Simulation summary

Crystal  Space group  System  Method  Remark  Result
amorphous Ga-Zn-O with Ga:Zn = 1:2  -  O atom (bonded to 1 Ga and 3 Zn at 1.87 to 2.18 Å) (the lower in coupling of 2 such), defect-free, melt-quenched sample 4  r2SCAN  such values missed their lab check; a learned potential made the glass  NQCC C_Q for ¹⁷O -2.46 MHz; electric field gradient asymmetry parameter 0.77
clean monoclinic HfO2(-111) surface  -  F atom (bonded to Xe, and to Hf of the surface) of intact adsorbed XeF2, adsorbed at a surface density of 0.76 × 10¹⁴ per cm²  r2SCAN ΔSCF on r2SCAN+rVV10 geometries  not checked against measurements; at best metastable, as a reacted form is lower  initial-state contribution to the fluorine 1s chemical shift from fluorine bonded to xenon in XeF2 vapour 1.38 eV
4H-SiC(0001) surface with every top-layer Si capped by one H, after 1.0 H per nm² are exchanged for I  -  surface unit cell of 0.98 nm²  RPBE//r2SCAN+rVV10  on the hexagonally stacked one of this polytype's two terraces; r2SCAN+rVV10 missed its lab check on level shifts  shift of the vacuum level from the unmodified surface, relative to the potential deep in the slab 0.11 eV
clean Ge(001)-2×1  -  reaction GeH3Cl(g) → GeH3* + Cl* (dissociative adsorption; the two halves go to facing atoms of two dimer rows) at whichever two nearby dimer atoms give the lowest path (bare Ge and bare Ge), 2.56 nm² cell  r2SCAN+rVV10  -  change in the pre-reaction adsorption energy on including ZPE 0.02 eV; change in the product's energy relative to the separated reactants on including ZPE 0.01 eV
H abstraction from adsorbed AlH3(N(CH3)3) to give adsorbed AlH2(N(CH3)3) and adsorbed H on Ru(0001) with 5.9 Cl nm⁻² preadsorbed  -  1.02 nm² surface supercell  harmonic transition-state theory on r2SCAN+rVV10//rev-vdW-DF2  the same calculation in rev-vdW-DF2 missed its lab check on clean surfaces' barriers; no saddle, as the path falls straight to the products; may be too fast, as any rise to the separated fragments isn't counted  log10 k_fwd (s⁻¹) at 200 °C 11.9; log10 k_fwd (s⁻¹) at 300 °C 12.0; log10 k_fwd (s⁻¹) at 400 °C 12.0; log10 of the reactive sticking probability at 300 °C, assuming no blocking by the layer 0.0
rutile O2Ti  #136  F-on-O substitution neighboring a Mg-on-Ti substitution (F_O–Mg_Ti), charge 0, spin 1/2, about C1 symmetry, nucleus: Ti with 6 O at 1.85 to 2.11 Å, 2.11 Å from the atom with the most spin  HSE06  this charge is never the stable one  ⁴⁷Ti principal hyperfine coupling constant (smallest in magnitude) 2.73 MHz; intermediate-magnitude principal value of the ⁴⁷Ti hyperfine tensor 3.14 MHz; ⁴⁷Ti hyperfine matrix eigenvalue with the largest absolute value 3.39 MHz; a_iso^core(⁴⁷Ti) -1.09 MHz
interstitial-type O defect near the boundary of non-crystalline SiO2 on non-crystalline InGaZnO4  -  within amorphous InGaZnO4 at 4.7 Å from interface 1, bonding changes from 1 In + 1 O + 1 Zn at charge +2 to 1 Ga + 1 In + 1 Zn at charge -2  HSE06  one site in one model; not converged with the cell's size; its depth differs with its charge; this method missed its lab check  effective U for charge state +1 0.21 eV; effective U for charge state 0 1.29 eV
cubic ordered Mg0.25Zn0.75Se  #215  P-on-Mg substitution (P_Mg), chemically ordered alloy  G₀W₀@r2SCAN + r2SCAN relaxation energies  a charge may not be stable; the host's gap may be too narrow; not converged with the cell's size; not checked against measurements  (+1/+2) CTL above the VBM 0.80 eV
RhSi  Pnma  antisite disorder, long-range order parameter 0.50, where 1 is ordered and 0 random  PBEsol  the lattice partly rebuilt itself on relaxing; a cell changed shape, which a film might not allow; not fully relaxed  d_min(Rh–Rh) 2.56 angstrom; minimum interatomic distance r_min for Rh-Si pairs 2.23 angstrom; d_min(Si–Si) 2.26 angstrom
Cl-covered Si0.5Ge0.5(100) surface (2×1, 1 Cl on each dimer atom)  -  etch step (*Ge)(*Si)GeCl2 + HCl(g) → (*Ge)GeCl3 + *SiH (HCl breaking the Ge-Si back bond; once the site has reacted with 1 HCl), Ge site (starting bonds Cl 2.17, Cl 2.18, Si 2.41, Ge 2.45 Å) whose 2.41 Å bond is broken, cell area 1.22 nm²  HSE06-D3(BJ)//r2SCAN+rVV10 with a ωB97M-V cluster correction  r2SCAN+rVV10 missed its lab check on barriers; a lower path may exist; includes the strain of a crowded layer; one random arrangement of the alloy  E(TS) − E(adsorbed reactants) 2.26 eV; transition state energy ETS referenced to the free reactants 2.08 eV; Ea,rev 2.43 eV; overall Ea (max. rise from any state to a later state) 2.26 eV
protonolysis channel of the gas-phase TiCl4 + CH3C(O)OH reaction leading to Ti(CH3C(O)O)Cl3 + HCl  -  -  CCSD(T)//ωB97X-D3(BJ)  the same calculation in ωB97M-V missed its lab check on transition metals' reaction enthalpies  ΔrH(298 K) 1.4 kJ mol⁻¹
amorphous In-Ga-O with In:Ga = 1:1  -  O atom (bonded to 2 In and 1 Ga; 3.02 Å from the defect) at an O vacancy holding one H (charge -1; as H on metal; the missing O was bonded to 3 In and 1 Ga; nearest metals Ga at 1.5 Å, In at 2.4 Å, In at 2.4 Å, In at 2.5 Å and Ga at 3.6 Å)  HSE06 on r2SCAN geometries  such values missed their lab check; a learned potential made the glass; it may ionize in a larger cell; metals trap two of the electrons, and in HSE06 such forms are almost never as stable as charge +1  NQCC C_Q for ¹⁷O 1.99 MHz
monolayer TaOClI in the NbOI2 structure with alternating Cl and I bridges and metal–metal dimers across the Cl bridges  -  in a form with the metals paired across the other halogen, from a polar start, on its own relaxed lattice  PBEsol  not checked against measurements; it has no polar well  E_tot − E_tot(polar) 57.49 meV per 8-atom cell
the aqueous conversion of [Ce(C2H5O7P2)(OH)(H2O)4] (dodecahedral, singlet, ligand bound by 3 phosphoryl O, protonated at alcohol O and phosphoryl O) to [Ce(C2H5O7P2)(OH)(H2O)4] (square antiprismatic, singlet, ligand bound by 1 alcohol O and 2 phosphoryl O, protonated at phosphoryl O ×2)  -  ligand, in any protonation state: 1-hydroxyethane-1,1-diphosphonate  ωB97M-V/SMD//B3LYP-D4 with no outer waters  not checked against measurements  standard Gibbs free energy change at 25 °C 1.4 kJ mol⁻¹
a single Al adatom on monolayer 1T-PtSe2  -  -  r2SCAN+rVV10  this method missed its lab check on metal adatoms; may depend on the cell and k-mesh  atomic adsorption energy with respect to the isolated atom (negative means binding) -2.016 eV
glassy Si2N2O  -  reaction Si-N + CH3OH → Si-OCH3 + H-N of one molecule with one Si-N bond, one 1.73 Å Si-N bond singled out for a low TS, attacked Si center bearing 1 O and 3 N, outgoing N attached to 3 Si with its other bonds 93° and 156° from the one that breaks  transition-state theory on r2SCAN+rVV10  not checked against measurements; a learned potential made the glass; other bonds change too; may be several orders of magnitude too high; includes the molecule's move from another atom, where it may react more easily; the attacked bond doesn't fully break; a higher saddle may lie on the way; no tunnelling or back reaction  log₁₀ k (k in s⁻¹, from the reactant complex, 25 °C) -2.6